Computed values

Calculations on Lu5Li4Po8Te2 (space group P-3m1) with r2SCAN+rVV10 yield a density of 8.26 g/cm³, a cohesive energy of 4.00 eV/atom and a states at Fermi level of 0.189 per eV per atom. With r²SCAN, we obtain for bowieite (Rh2S3) a density of 6.37 g/cm³, an energy above competing phases of -22 meV/atom and a cohesive energy of 4.57 eV/atom. Measurements on it find a density of 6.4 g/cm³ (orthorhombic) and a cohesive energy of 4.61 eV per atom. With r²SCAN, we obtain for MnScAs (space group P-62m) a density of 5.74 g/cm³, an energy above competing phases of 103 meV/atom, a cohesive energy of 4.33 eV/atom and a states at Fermi level of 0.35 per eV per atom. With r²SCAN, we obtain for GaPbF7 (space group Imma) a density of 4.78 g/cm³, an energy above competing phases of 35 meV/atom and a cohesive energy of 3.71 eV/atom. Calculations on Mg2CuIn2 (space group I4/mmm) with r²SCAN yield a density of 5.53 g/cm³, an energy above competing phases of 76 meV/atom, a cohesive energy of 2.48 eV/atom and a states at Fermi level of 0.36 per eV per atom. Calculations on YCBr (space group C2/m) with r2SCAN+D4 yield a density of 4.60 g/cm³ and a states at Fermi level of 0.24 per eV per atom. Calculations on Ga2SeS2 (space group Imm2) with r2SCAN+rVV10 yield a density of 4.19 g/cm³, an energy above competing phases of 12 meV/atom and a cohesive energy of 3.75 eV/atom. Calculations on AgRb2Cl3 (space group Pnma) with r2SCAN+rVV10 yield a density of 3.60 g/cm³, an energy above competing phases of -9 meV/atom and a cohesive energy of 3.22 eV/atom. Calculations on InNi4MgTm2 (space group Pmm2) with GGA-PBEsol yield a density of 8.80 g/cm³ and a states at Fermi level of 0.65 per eV per atom. Calculations on SrCsH3 (space group Pm-3m) with r²SCAN yield a density of 3.22 g/cm³, an energy above competing phases of 23 meV/atom and a cohesive energy of 2.38 eV/atom. With r²SCAN, we obtain for Mg4BaSi3 (space group P4/mmm) a density of 2.90 g/cm³, an energy above competing phases of -11 meV/atom, a cohesive energy of 3.20 eV/atom and a states at Fermi level of 0.11 per eV per atom. Calculations on Gd3O4Br (space group P4/mmm) with r²SCAN yield a density of 7.20 g/cm³, an energy above competing phases of 105 meV/atom and a cohesive energy of 6.51 eV/atom. Calculations on Th2ZrRh3Sn3 (space group Amm2) with GGA-PBEsol yield a density of 10.78 g/cm³ and a states at Fermi level of 0.29 per eV per atom. With r²SCAN, we obtain for KLiSO4 (space group P63) a density of 2.40 g/cm³, an energy above competing phases of -7 meV/atom and a cohesive energy of 4.44 eV/atom. Experimentally, it has a density of 2.393 g/cm³. Calculations on Sc2CuTlSe4 (space group R3m) with r²SCAN yield a density of 5.94 g/cm³, an energy above competing phases of 11 meV/atom and a cohesive energy of 4.38 eV/atom. Calculations on Ge2O3Cl2 (space group P321) with r²SCAN yield a density of 2.39 g/cm³, an energy above competing phases of 62 meV/atom and a cohesive energy of 4.20 eV/atom. Calculations on Al5Hf2 (space group Cmcm) with r²SCAN yield a density of 6.82 g/cm³, an energy above competing phases of 29 meV/atom, a cohesive energy of 4.82 eV/atom and a states at Fermi level of 0.32 per eV per atom. With r2SCAN+rVV10, we obtain for LuTlS2 (space group P63/mmc) a density of 7.51 g/cm³, an energy above competing phases of -45 meV/atom and a cohesive energy of 4.96 eV/atom. With r²SCAN, we obtain for LaTeF (space group P4/nmm) a density of 6.67 g/cm³, an energy above competing phases of 49 meV/atom and a cohesive energy of 5.38 eV/atom. With r2SCAN+rVV10, we obtain for SnNa2Se2 (space group Pnma) a density of 3.98 g/cm³, an energy above competing phases of 38 meV/atom and a cohesive energy of 3.16 eV/atom. Calculations on Ac4As4O13 (space group P1) with r²SCAN yield a density of 6.98 g/cm³, an energy above competing phases of 32 meV/atom and a cohesive energy of 5.64 eV/atom. With r²SCAN, we obtain for beta-MoGe2 (space group I4/mmm) a density of 8.87 g/cm³, an energy above competing phases of 47 meV/atom, a cohesive energy of 4.55 eV/atom and a states at Fermi level of 0.11 per eV per atom. Experiment gives MoGe2 (I4/mmm) a density of 8.91 g/cm³ (β, MoSi2 type, calculated from X-ray cell). Calculations on Cu5Li3Ge4O12 (space group P2/m) with r²SCAN yield a density of 5.47 g/cm³ and a cohesive energy of 4.59 eV/atom. With r²SCAN, we obtain for Ru3HoB2 (space group P6/mmm) a density of 10.43 g/cm³, an energy above competing phases of -3 meV/atom and a states at Fermi level of 0.60 per eV per atom.